Compound  Symmetry  Case  Method  Result
L10 NiPt  -  Ni-site Mo, 1 in 16  r2SCAN  density of states within about 0.4 eV of the Fermi level 1.014 states/eV per atom; spin polarisation near the Fermi level -57.77 %; net spin moment of the cell 17.88 μB; largest spin moment on one atom 1.019 μB
Al<sub>2</sub>AsSb  No. 156  neutral vacant As site (site 1 of 2), 32-atom cell, from the pure elements  PET-OMat-S (machine-learned potential)  defect formation energy 3.58 eV